Computed values

(101) surface of α-cristobalite SiO2 with 4.9 Q³ silanols/nm², band of the O-H stretch of hydrogen-bonded OH bonded to Si (the lower in wavenumber of 2 such; one mode per cell) at the reacting site after the step O-MoCl4* + H2O → O-MoCl3(OH)* + HCl (earlier: MoCl5 binds at O-H and loses Cl as HCl), lateral cell size 1.6 nm²
functional: rev-vdW-DF2
remark: not checked against measurements; the product may have lower forms
IIR per cell (E ⊥ surface): 84 km/mol

chlorinated monoclinic HfO2 (-111), terminal Cl density 2.3 nm⁻², bridging Cl density 6.9 nm⁻², O atom (bonded to C, and to Hf of the surface) of intact adsorbed HCOOH, at a coverage of 0.76/nm²
functional: PBEsol ΔSCF on r2SCAN+rVV10 geometries
remark: not checked against measurements
O 1s binding energy minus that of O bonded to C in gaseous HCOOH: -0.01 eV